Computed values

ωB97M-V/C-PCM//B3LYP-D4 with no outer waters predicts that the reaction of [Ni(H2O)6]²⁺ with C5H7NO4²⁻ in water to give [Ni(C5H7NO4)(H2O)3] and 3 H2O (ligand, in any protonation state: L-glutamate) (remark: the same calculation in ωB97M-V/SMD missed its lab check) has a log10 of the stability constant at 25 °C of 29.5. ωB97M-V/SMD//B3LYP-D4 with no outer waters gives the aqueous equilibrium [Sn(H2O)5]²⁺ + C2H3N3 ⇌ [Sn(C2H3N3)(H2O)3]²⁺ + 2 H2O (ligand, in any protonation state: 1,2,4-triazole) (remark: this method missed its lab check; the method's mean absolute error on like measurements is 8.1 log units) a log10 of the stability constant at 25 °C of 1.2 and a standard free energy of reaction (ΔG°_r, 25 °C) of -6.6 kJ/mol. PBE0-D3(BJ)/SMD//B3LYP-D4 with 12 explicit outer waters gives the aqueous equilibrium [Ru(H2O)6]³⁺ + I⁻ ⇌ [RuI(H2O)5]²⁺ + H2O (remark: the same calculation in ωB97M-V/SMD missed its lab check; the method's mean absolute error on like measurements is 2.2 log units) a log10 of the stability constant at 25 °C of 3.0. ωB97M-V/SMD//B3LYP-D4 with 12 explicit outer waters predicts that ligand substitution in water (C2H2O2S²⁻ + [Ru(H2O)6]³⁺ ⇌ [Ru(C2H2O2S)(H2O)4]⁺ + 2 H2O) (ligand, in any protonation state: thioglycolate) (remark: this method missed its lab check; the method's mean absolute error on like measurements is 1.8 log units) has a log10 of the stability constant at 25 °C of 23.2 and a standard free energy of reaction (ΔG°_r, 25 °C) of -132.3 kJ/mol. r2SCAN-D4/SMD//B3LYP-D4 with 12 explicit outer waters predicts that C9H6NO⁻ binding to [Ru(H2O)6]³⁺ in water to give [Ru(C9H6NO)(H2O)4]²⁺ with release of 2 H2O (ligand, in any protonation state: 8-hydroxyquinolinate) (remark: the same calculation in ωB97M-V/SMD missed its lab check; the method's mean absolute error on like measurements is 1.9 log units) has a log10 of the stability constant at 25 °C of 21.3. PBE0-D3(BJ)/SMD//B3LYP-D4 with no outer waters gives the aqueous equilibrium [Hf(H2O)8]⁴⁺ + F⁻ ⇌ [HfF(H2O)7]³⁺ + H2O (remark: the same calculation in ωB97M-V/SMD missed its lab check; the method's mean absolute error on like measurements is 8.8 log units) a log10 of the stability constant at 25 °C of 27.8. r2SCAN-D4/SMD//B3LYP-D4 with 12 explicit outer waters gives the conversion of aqueous [Hg(H2O)6]²⁺ to [Hg(C5H7O2)(H2O)2]⁺ with uptake of one C5H7O2⁻ and loss of 4 H2O (ligand, in any protonation state: acetylacetonate) (remark: the same calculation in ωB97M-V/SMD missed its lab check; the method's mean absolute error on like measurements is 1.9 log units) a log10 of the stability constant at 25 °C of 11.3. LC-ωPBE-D3(BJ)/SMD//B3LYP-D4 with no outer waters gives the aqueous-phase ligand exchange [Ni(H2O)6]²⁺ + C7H5N2⁻ → [Ni(C7H5N2)(H2O)5]⁺ + H2O (ligand, in any protonation state: benzimidazole) (remark: the same calculation in ωB97M-V/SMD missed its lab check; the method's mean absolute error on like measurements is 8.8 log units) a log10 of the stability constant at 25 °C of 11.2. ωB97M-V/SMD//B3LYP-D4 with 12 explicit outer waters plus a DLPNO-CCSD(T) correction found without them gives F⁻ coordination to aqueous [ZrF5(H2O)]⁻ that releases H2O and forms [ZrF6]²⁻ (remark: the same calculation in ωB97M-V/SMD missed its lab check; the method's mean absolute error on like measurements is 2.3 log units) a log10 of the stability constant at 25 °C of 5.0. ωB97M-V/SMD//B3LYP-D4 with no outer waters gives the aqueous equilibrium [Sc(H2O)7]³⁺ + H3SiO4⁻ ⇌ [Sc(H3SiO4)(H2O)5]²⁺ + 2 H2O (ligand, in any protonation state: silicate) (remark: this method missed its lab check; the method's mean absolute error on like measurements is 8.1 log units) a log10 of the stability constant at 25 °C of 19.6 and a standard free energy of reaction (ΔG°_r, 25 °C) of -111.9 kJ/mol. r2SCAN-D4/SMD//B3LYP-D4 with 12 explicit outer waters predicts that La(HO2)2(H2O)5+ + HO2- = La(HO2)3(H2O)3 + 2 H2O (in aqueous solution) (ligand, in any protonation state: peroxide) (remark: the same calculation in ωB97M-V/SMD missed its lab check; the method's mean absolute error on like measurements is 1.9 log units) has a log10 of the stability constant at 25 °C of 1.7. PBE0-D3(BJ)/SMD//B3LYP-D4 with 12 explicit outer waters predicts that the aqueous equilibrium [Co(H2O)6]³⁺ + C2H4O7P2⁴⁻ ⇌ [Co(C2H4O7P2)(H2O)3]⁻ + 3 H2O (ligand, in any protonation state: 1-hydroxyethane-1,1-diphosphonate) (remark: the same calculation in ωB97M-V/SMD missed its lab check; the method's mean absolute error on like measurements is 2.2 log units; a ligand is largely a radical, so the oxidation state is only formal) has a log10 of the stability constant at 25 °C of 32.7. PBE0-D3(BJ)/SMD//B3LYP-D4 with 12 explicit outer waters predicts that the conversion of aqueous [Cu(H2O)6]²⁺ to [Cu(C3H5O3)(H2O)4]⁺ with uptake of one C3H5O3⁻ and loss of 2 H2O (ligand, in any protonation state: L-lactate) (remark: the same calculation in ωB97M-V/SMD missed its lab check; the method's mean absolute error on like measurements is 2.2 log units) has a log10 of the stability constant at 25 °C of 5.3. PBE0-D3(BJ)/SMD//B3LYP-D4 with no outer waters predicts that the aqueous-phase ligand substitution step [Pt(NH3)3(H2O)]²⁺ + NH3 ⇄ [Pt(NH3)4]²⁺ + H2O (remark: the same calculation in ωB97M-V/SMD missed its lab check; the method's mean absolute error on like measurements is 8.8 log units) has a log10 of the stability constant at 25 °C of 12.9. LC-ωPBE-D3(BJ)/SMD//B3LYP-D4 with no outer waters gives CH2N5⁻ binding to [Bi(H2O)8]³⁺ in water to give [Bi(CH3N5)(OH)(H2O)5]²⁺ with release of 2 H2O (ligand, in any protonation state: 5-aminotetrazolate) (remark: the same calculation in ωB97M-V/SMD missed its lab check; the method's mean absolute error on like measurements is 8.8 log units) a log10 of the stability constant at 25 °C of 12.3. ωB97M-V/SMD//B3LYP-D4 with no outer waters gives the stepwise complex formation equilibrium [MoF4(H2O)2] + F⁻ ⇌ [MoF5(H2O)]⁻ + H2O in aqueous medium (remark: this method missed its lab check; the method's mean absolute error on like measurements is 8.1 log units; a structure keeps a stray imaginary mode) a log10 of the stability constant at 25 °C of 18.8 and a standard free energy of reaction (ΔG°_r, 25 °C) of -107.3 kJ/mol.